Formula, Space group, Case, Theory, Remark, Result
edgarbaileyite (Hg6O7Si2), -, self-trapped electron polaron, r²SCAN, no self-trapped carrier was found, trapping energy 0.00 eV
BiN2F3, P21/m, "(001) surface, ending in N over N, from the bulk band edges", HSE, -, ionization energy 8.49 eV
NiTaSbO6, P4_2/mnm, random mixed crystal, r2SCAN+U, -, mixing energy 5.0 meV/atom; interaction parameter 0.090 eV per shared site; net spin moment 0.00 μB/atom; density 7.48 g/cm³; volume above Vegard's law 0.2 %
Si0.875Cr0.125Se2, P2_1/c, random mixed crystal, r2SCAN+rVV10, -, formation energy -0.47 eV/atom
hexagonal Ag5Sr(10-10) surface, P6/mmm, "terminated by Ag over 2 Ag and, on the other side, terminated by SrAg over Ag", r²SCAN, -, mean surface energy 0.81 J/m²; mean tensile surface stress averaged over directions 0.8 N/m
Ga4As3P, P-43m, interstitial H, r2SCAN with HSE06 band edges, -, transition level above valence band (+1/-1) 1.03 eV; transition level below conduction band (+1/-1) 0.64 eV
cubic Co2SnV(100) surface, Fm-3m, terminated by half a plane of Co over VSn, r²SCAN, -, tensile surface stress averaged over directions 1.6 N/m
Sr2ScTaO6, P21/c, "interstitial H, in the growth that favours it most", r2SCAN with HSE06 band edges, -, formation energy with Fermi level in mid gap 0.90 eV
GdTi0.25Al0.75O3, Pnma, random alloy, r2SCAN+U, -, formation energy -3.62 eV/atom
orthorhombic BBa2FN2, Pnma, "Ba-site Nd, Wyckoff position 4c at (0.03, 0.25, 0.17), growth conditions giving the defect its lowest formation energy", r2SCAN with HSE06 band edges, -, formation energy with Fermi level at valence band top (charge +1) -2.27 eV
CuIn2PS2, I-4m2, "In vacancy, in the growth that favours it most", r2SCAN with HSE06 band edges, further charges may be stable, formation energy with Fermi level in mid gap 3.16 eV
tetragonal Ga2GeMgN4, I-42m, N-site vacancy, r2SCAN with HSE06 band edges, -, unpaired electrons (charge +3) 0.00; unpaired electrons (charge +2) 1; unpaired electrons (charge +1) 0.00; unpaired electrons (charge 0) 1; unpaired electrons (charge -1) 0.00